Calculated properties

Q: What does revTPSS give for a neutral phosphorus-on-aluminum antisite defect (next to 2 P and 2 Sb) in GaAl3P2Sb2 in P-4m2 (32-atom cell, μi = μi(pure element)) (remark: doubtful: it includes the strain energy of another functional's geometry)?
A: The E_form is 2.18 eV.